Simulation summary

When IrCoLa₄ [Cmmm, No. 65] is calculated with r2SCAN, the iridium electric field gradient (V_zz) is -19.0 ×10²¹ V/m² and the iridium electric field gradient (EFG) asymmetry parameter is 0.44.

When AuSeCl7 [P21/c] is calculated with r2SCAN+rVV10, the gold electric field gradient (V_zz) is -2.40 ×10²¹ V/m², the gold electric field gradient (EFG) asymmetry parameter is 0.90, the unsigned quadrupole coupling constant (QCC) of Au is 31.7 MHz and the maximum gold nuclear quadrupole resonance (NQR) frequency is 17.9 MHz.

When a Fe₃Al₂Si₄(001)/bismuth diselenide (101̄) Schottky contact is calculated with r2SCAN+rVV10 with HSE06 band edges (remark: this method failed a lab check: a barrier's change between two metals on one substrate), the Schottky barrier to the conduction band is 0.68 eV and the Schottky barrier to the valence band is 0.02 eV.

We ran r2SCAN with HSE06 band edges on a Ti-site vacancy in Ti₂ZrPb₃O₉ [Pmm2, No. 25] and found that its (0/4-) defect level above the top of the valence band is 0.61 eV and its (0/4-) defect level below the bottom of the conduction band is 2.77 eV.

When ZrPt7Si2 [I4/mmm] is calculated with r2SCAN, the silicon electric field gradient (V_zz) is 0.38 ×10²¹ V/m².

When MnHfGe [P4/nmm, No. 129] is calculated with r2SCAN+SOC, the m_L(Hf) with spins along the c direction is 0.001 μB, the m_L(Mn) with spins along the c direction is 0.007 μB, the Hf orbital moment for magnetization along the a axis is -0.034 μB, the Mn orbital moment for magnetization along the a axis is 0.015 μB and the Ge orbital moment for magnetization along the a axis is 0.000 μB.

When the 193Ir Mössbauer spectrum of Y4IrAl [F-43m] is calculated with r2SCAN, the iridium quadrupole splitting Δ is 4.32 mm/s, the iridium electric field gradient (V_zz) is 28.0 ×10²¹ V/m² and the iridium electric field gradient (EFG) asymmetry parameter is 0.00.

We ran r2SCAN on FeLi₂O₃ [C2/m, No. 12] and found that its Néel point is 184 K, its mean-field transition temperature T_MF is 375 K, its Curie–Weiss temperature is -407 K, its magnon energy bandwidth is 51 meV and its spin-wave velocity v_sw (maximum) is 18 km/s.

We ran HSE06+SOC on hole carriers in Cu₂SrF₈ [I422, No. 97] (remark: The holes are so heavy that they may hop rather than move in bands, which the calculation assumes) and found that its S (300 K, doping 1e+18 cm⁻³) is 762 μV/K, its S (300 K, doping 1e+19 cm⁻³) is 563 μV/K, its S (300 K, doping 1e+20 cm⁻³) is 366 μV/K and its S (300 K, doping 1e+21 cm⁻³) is 183 μV/K.

We ran r2SCAN on the 193Ir Mössbauer spectrum of La4Ir2Sn3Ge2 [C2/m] and found that its iridium quadrupole splitting Δ is 2.67 mm/s, its iridium electric field gradient (V_zz) is 17.0 ×10²¹ V/m² and its iridium electric field gradient (EFG) asymmetry parameter is 0.37.

We ran r2SCAN on Sc2Zr [R32] and found that its T_Curie is 78 K, its mean-field transition temperature T_MF is 96 K and its Curie–Weiss temperature is 44 K.

We ran HSE06 on H at an interstitial site next to Ca incorporated on the La sublattice in rhombohedral lanthanum aluminate [R3̄c, No. 167] and found that its metastable (-/2-) defect level above the top of the valence band is 3.51 eV and its metastable (-/2-) defect level below the bottom of the conduction band is 1.96 eV.